First-principles data

We ran DFT-LDA on B₄P₃N in Imm2 (remark: doubtful: the cell and its end members may not have kept one structure) and found that its energy of mixing from BN and BP in the Fmm2 structure is 172.9 meV/atom.